GGA-PBEsol run on Nb3WSi2C6 [P3m1, trigonal] finished: near-Fermi-level density of states (DOS, window half-width ≈ 0.4 eV) = 0.451 states/eV per atom
GGA-PBEsol run on In3La2YGa3 [Amm2] finished: computed bandgap = 0.00 eV
PET-OMat-S (machine-learned potential) run on Cd4Hg2S3Te3 [P1], neutral Cd vacancy (site 1 of 4), 24-atom cell, from the pure elements finished: formation enthalpy = 2.42 eV
r²SCAN run on MoIrCo2 [P4/mmm, tetragonal], Ag-for-Ir substitution (AgIr), substituted fraction x = 1/8 finished: near-Fermi-level density of states (DOS, window half-width ≈ 0.4 eV) = 0.828 states/eV per atom, near-EF spin polarization = 12.07 %, cell spin magnetic moment = 14.06 Bohr magnetons, maximum local spin moment = 1.286 Bohr magnetons